- AlSiTe3 [C2/m], lattice fixed to that of InSiTe3: r2SCAN+D3(BJ) theoretical band gap 1.39 eV
- RbCaVI2Cl4 [C2], AFM, alternating (110) planes: HSE06 hybrid DFT largest spin moment on one atom 1.907 μB
- AgNi4Sn [F-43m]: SevenNet-l3i5 (machine-learned potential) bulk modulus 168 GPa
- Ca4SnGeSe6 [C2/m]: DFT (PBEsol) lowest optical phonon at the zone centre (negative if imaginary) -42.72 cm⁻¹
- Hg5ZnSTe5 [P3m1]: r2SCAN meta-GGA volume 32.7 Å³/atom
- PbOsF6 [R-3m]: HSE06 hybrid DFT largest spin moment on one atom 1.239 μB
- LaZn2SbAs [P4/nmm]: HSE06 hybrid DFT energy of formation -0.55 eV/atom
- RuMo4Ni [P3m1], P = 2.5 GPa: vdW-DF-cx density of states within about 0.2 eV of the Fermi level 0.968 states/eV per atom
- stannite-type Cu2HgGeS4, (100) biaxial strain, ε = +2%: PET-OMat-S (machine-learned potential) energy relative to the unstrained cell 3.620 meV/atom, mean in-plane stress, positive in tension 1.392 GPa
- RbLi2CrO4 [I-42m], ferromagnetic: r2SCAN meta-GGA theoretical band gap 0.42 eV
- Hf2SnS2Se4 [P3m1], P = 2 GPa: HSE06+D3 theoretical band gap 0.96 eV
- CaTiP2O8 [C2/m]: HSE06 hybrid DFT energy of formation -2.88 eV/atom
- BeAs2 [C2/c], +1.6% biaxial strain in the (001) plane: HSE06 hybrid DFT volume 19.1 Å³/atom
- CdZn3S3Te [R3m]: N12 mean electron mass 0.17 m_e
- TaIr3Al2 [P63/mmc]: PET-OMAD-S (machine-learned potential) shear modulus (Hill average) 104.7 GPa, Young's modulus (Hill average) 274.1 GPa, elastic constant C11 408.0 GPa, elastic constant C12 186.9 GPa, elastic constant C13 155.1 GPa, elastic constant C33 357.0 GPa
- COSe [R3m], lattice fixed to that of COS: r2SCAN+D3(BJ) (remark: doubtful) mean electron mass 1.38 m_e
- monoclinic AlNbO4 [C2/m], [010] axis strained uniaxially by -1.6%: r2SCAN meta-GGA hole mass (harmonic mean over directions) 2.876 m_e, energy relative to the unstrained cell 2.886 meV/atom, uniaxial stress, positive in tension -4.756 GPa
- SnCl2F [I4/mmm]: DFT (PBEsol) theoretical band gap 0.98 eV
- TiNbCo4 [P4122]: DFT (PBEsol) density of states within about 0.4 eV of the Fermi level 1.440 states/eV per atom, spin polarisation near the Fermi level -6.40 %, largest spin moment on one atom 0.247 μB, energy relative to the F-43m order 1.044 meV/atom
- CuNbO3 [C2/m]: DFT (PBEsol) energy of formation -2.03 eV/atom
- Ce2O2S [P-3m1], (0001) biaxial strain, ε = +2%: DFT (PBEsol) lattice constant a 3.985 Å, lattice constant c 6.581 Å, density 6.316 g/cm³, mean distance to the nearest neighbour 2.429 Å, shortest distance from S to its first shell of neighbours 2.945 Å, longest distance from S to its first shell of neighbours 2.945 Å; vs expt.: Ce2O2S (A-type rare earth oxide, P-3m1): a = 4.004, c = 6.872 Å; unstrained Ce2O2S (P-3m1): density 6 g/cm³ (293 K)
- hexagonal-diamond Ge [P63/mmc]: r2SCAN meta-GGA bulk modulus 72 GPa; vs expt.: Ge (Fd-3m): bulk modulus 76 GPa (isotropic aggregate from single-crystal elastic data)
- RbV2S2O [P4/mmm], lattice fixed to that of CsV2S2O: DFT (PBEsol) transverse speed of sound in a polycrystal 2.959 km/s, elastic Debye temperature 368.2 K
- TaCo2Cu [Fm-3m]: HSE12s volume 12.1 Å³/atom
- PtAuAs2 [P-3m1]: MS2 density of states within about 0.2 eV of the Fermi level 0.449 states/eV per atom, mean Fermi velocity 6.106 10⁵ m/s
- Cu4ZrS4 [I-42m]: SevenNet-0 (machine-learned potential) energy of formation -0.56 eV/atom
- Sr4Li3AgTe4F4 [I-42m], [110] axis strained uniaxially by -3%: HSE06 hybrid DFT theoretical smallest direct gap 3.156 eV
- spinel CuCr2Te4, moments at tetrahedral angles: DFT (PBEsol) net moment 0.00 μB/atom; vs expt.: CuCr2Te4 (spinel, Fd-3m): saturation moment per atom 0.704 μB (4 K)
- Zn2LuSbO6 [C2/m]: MACE-MPA-0 (machine-learned potential) volume 12.0 Å³/atom
- Sc4Bi3Se [Cmmm], Immm order with 42% unlike pairs: r2SCAN meta-GGA density of states within about 0.4 eV of the Fermi level 0.398 states/eV per atom, energy relative to the Cmmm order -0.015 meV/atom
- RhNi7 [Fm-3m]: PBEsol+SOC theoretical band gap 0.00 eV
- Ta2NbMo3 [R-3m]: LDA (VWN)+SOC theoretical band gap 0.00 eV